Simulation summary

Within WC, MgWMn2B4 in Pmmm, orthorhombic is found to have an average DOS within approximately ±0.2 eV of the Fermi level of 0.520 states/eV per atom. Within PET-MAD-S 1.6 (machine-learned potential), HfTaV2C4 in C2/m, monoclinic is found to have a bulk elastic modulus of 240 GPa. BaCuZn3 in Pm-3m, cubic (fixed BaPtZn3 cell) was studied in DFT-PBEsol, where its Poisson's ratio (Voigt–Reuss–Hill average) equals 0.251, its longitudinal sound speed in the polycrystalline material equals 3.354 km s⁻¹, its transverse sound velocity vt of the polycrystalline aggregate equals 1.933 km s⁻¹ and its elastic Debye temperature θD equals 224.8 K. Within HSE03+SOC, W3S2 in I4/mmm (on the lattice of Nb3S2) is found to have a computed energy band gap of 0.00 eV. Within MACE-MPA-0 (machine-learned potential), CaLa2PbO6 in R-3, rhombohedral is found to have an elastic stiffness constant C44 of 37.22 GPa, a Poisson's ratio (Voigt–Reuss–Hill average) of 0.273, a longitudinal sound speed in the polycrystalline material of 4.738 km s⁻¹, a transverse sound velocity vt of the polycrystalline aggregate of 2.648 km s⁻¹ and an elastic Debye temperature θD of 348.2 K. SrAl2 in P6/mmm, hexagonal was studied in DFT-PBEsol, where its elastic Debye temperature θD equals 330.4 K. VTi2Si2C5 in P3m1 was studied in DFT-PBEsol, where its volume per atom equals 11.5 A^3/atom. Sb2O3 in P6_3mc, hexagonal was studied in DFT-HSE06, where its computed Eg^dir equals 1.701 eV and its direction-averaged hole mass mh (harmonic mean) equals 0.917 m_0. Experimentally, Sb2O3 (orthorhombic, Pccn) has an optical gap of 3.3 eV. Within PET-OMat-S (machine-learned potential), Ti5Co3 in P4/mmm, tetragonal is found to have a Hill shear modulus of 57.92 GPa, a Hill Young's modulus EH of 153.2 GPa, an elastic stiffness constant C11 of 228.0 GPa, an elastic stiffness constant C12 of 114.1 GPa, an elastic stiffness constant C13 of 105.3 GPa and an elastic stiffness constant C33 of 197.0 GPa. Within DFT-PBEsol, Co7Al in Fm-3m, cubic (+2.25% equibiaxial strain in (001)) is found to have a volume per atom of 10.7 A^3/atom. MoIr3Si5 in P3m1, trigonal was studied in DFT-r2SCAN, where its volumetric mass density equals 9.547 g/cm3, its mean nearest-neighbour distance equals 2.452 Å, its length of lattice vector a equals 4.017 Å, its c-axis length equals 10.12 Å and its Ir-site bond length averaged over the 8 nearest neighbours equals 2.484 Å. Within MS0, La4SbP2S in P2/m, monoclinic is found to have an E_f of -1.76 eV/atom. Within DFT-r2SCAN, Y5N3O3 in Pmm2, orthorhombic (remark: doubtful) is found to have a direction-averaged hole mass mh (harmonic mean) of 1.391 m_0. Within DFT-HSE06, RbB3S5 in P1, triclinic (fixed KB3S5 cell) is found to have a computed energy band gap of 3.57 eV. Within DFT-r2SCAN, Pb3Hg5S8 in P3m1, trigonal is found to have a volumetric mass density of 6.664 g/cm3, a mean nearest-neighbour distance of 2.621 Å, a length of lattice vector a of 4.225 Å, a c-axis length of 30.31 Å and a Hg-site bond length averaged over the 4 nearest neighbours of 2.578 Å. Within DFT-HSE06, Zr3Ru3Si2Ge in P-62c (remark: doubtful: it includes the strain energy of another functional's geometry) is found to have a configurational energy relative to the ordered P-62m structure containing 50% unlike pairs of -54.64 meV per atom. Nb2V3Ru3 in Cmmm, orthorhombic was studied in DFT-PBEsol, where its average DOS within approximately ±0.2 eV of the Fermi level equals 0.858 states/eV per atom. half-Heusler TiPdGe was studied in SCAN, where its direction-averaged hole mass mh (harmonic mean) equals 0.773 m_0. K2CdSiTe4 in I-42m (+3% biaxial strain in the (110) plane, other dimensions held) was studied in DFT-HSE06, where its mean nearest-neighbour distance equals 2.869 Å, its shortest center-to-vertex distance in the Cd coordination polyhedron equals 2.906 Å and its distance from Cd to its farthest first-shell neighbor equals 2.913 Å. NaCu2VTe4 in P-42m, tetragonal was studied in MACE-MPA-0 (machine-learned potential) (remark: without LO-TO splitting), where its highest optical phonon frequency at Γ equals 268 cm-1. Within DFT-PBEsol, AgSb in Cmcm is found to have a volume per atom of 21.8 A^3/atom. Within MACE-MPA-0 (machine-learned potential), AgAu2AsS4 in Pmn21 (remark: without LO-TO splitting) is found to have a highest optical phonon frequency at Γ of 310 cm-1. Within DFT-HSE06, LaPdSi2 in Cmcm, orthorhombic ((001) in-plane biaxial strain of +2.25%, no out-of-plane cell relaxation) is found to have an elastic strain energy of 14.24 meV per atom and a ⟨σ∥⟩ (tension positive) of 4.872 GPa. Within DFT (LDA), Hf2GaN in R-3m, rhombohedral (remark: doubtful: it includes the strain energy of another functional's geometry) is found to have an E_f of -1.44 eV/atom.